Computed values

| Compound | Space group | Case | Theory | Result |
|---|---|---|---|---|
| HfSiC$_{2}$ | No. 115 | V$_{\mathrm{Hf}}$[0] center, 32-atom cell, from the pure elements | PBEsol | formation energy 3.43 eV |
| VFeMo$_{6}$B$_{8}$ | No. 8 | - | PBEsol | magnetic moment 0.11 μB/atom |